Simulation summary

r²SCAN+D3(BJ) gives HfSeTe [P21/m] a lattice parameter a of 6.625 angstrom, a cell parameter along the b axis of 3.863 angstrom, a lattice parameter c of 6.677 angstrom, a density ρ of 7.487 g/cm3, a mean nearest-neighbour distance of 2.729 angstrom and a conventional-cell β of 91.90 degrees. DFT (r2SCAN) gives IrSn4 [P4/nbm] a min. optical phonon freq. at Γ (imag. as negative) of 32.27 cm⁻¹. MS-PBEl gives a neutral S vacancy (site 2 of 3) in monoclinic NbW3S3Se5 [Pm, no. 6] (24-atom cell, μi = μi(pure element)) (remark: doubtful: it includes the strain energy of another functional's geometry) a defect formation energy of 3.3 eV. DFT (r2SCAN) gives a neutral Se vacancy in tetragonal CuGaSnSe4 [I-4, no. 82] (35-site supercell) a mean radial displacement of the defect's first coordination shell (positive outward) of -0.048 angstrom and a largest displacement magnitude among host-lattice atoms of 0.582 angstrom. DFT-PBEsol gives the (11-20) surface plane of rhombohedral InAl3As3Sb [R3m, no. 160] (film thickness 8.4 Å) an IP of 5.1 eV. PET-OMat-S (machine-learned potential) gives the (010) surface plane of orthorhombic BeSiN2 (film thickness 14.4 Å) a specific surface energy of 2.4 J/m². DFT (r2SCAN) predicts that Sb substituting for As in tetragonal CdAs2 [I4122, no. 98] (1-in-16 replacement) has a substitution energy E_sub of 0.2 eV. DFT (r2SCAN) predicts that a (100)-cut slab of MnPd2Ga (~8 Å thick ({110} of the parent tetragonal lattice), outermost Ga replaced by Cd) has a WF of 4.2 eV. vdW-DF3-opt1 predicts that a neutral Si vacancy (next to 2 Mo, 5 Si and 3 Ta) in orthorhombic TaNb2Mo2Si10 [Fmmm, no. 69] (45-site supercell) has a DOS within ~0.4 eV of EF of 0.365 states/eV per atom. AM05 predicts that Cu substituting for Ni (next to 3 B and 10 Ni) in triclinic Ni3B [P1, no. 1] (1-in-24 replacement) (remark: doubtful: it includes the strain energy of another functional's geometry) has a substitution energy E_sub of 0.4 eV. SOGGA gives Ni substituting for Cu in hexagonal RuCo5Cu2 [P-6m2, no. 187] (Ni doping level: 12.5%) a DOS within ~0.4 eV of EF of 1.026 states/eV per atom, a DOS spin polarization near EF of -35.53 %, a total spin moment per cell of 31.84 μB and a max. atomic spin moment ms of 1.599 μB. hybrid DFT (HSE06) predicts that neutral antisite S on the Te sublattice (next to 2 Nb and 1 W) in a sheet of NbWS2Te2 (36-atom cell, μi = μi(pure element)) (remark: doubtful: it includes the strain energy of another functional's geometry) has a defect formation energy of -1.2 eV. hybrid DFT (HSE06) predicts that monoclinic Si6C5Ge [Pm, no. 6] has a DOS within ~0.4 eV of EF of 0.070 states/eV per atom. DFT (r2SCAN) gives a neutral Na vacancy (site 2 of 2) in trigonal Na3MoCl6 [P-31c, no. 163] (40-atom cell, μi = μi(pure element)) a defect formation energy of 3.6 eV. SevenNet-0 (machine-learned potential) gives monoclinic Ru4IrRhCo8 [Pm, no. 6] a maximum phonon frequency at Γ (simulation cell) of 291.9 cm⁻¹ and an alloy formation enthalpy from the R3m parent compounds Ru2IrCo4 and Ru2RhCo4 of -1.406 meV/atom. DFT (r2SCAN) predicts that a neutral Pt vacancy in tetragonal Rh2PtIn [P4/mmm, no. 123] (32-site supercell) has a DOS within ~0.4 eV of EF of 0.867 states/eV per atom.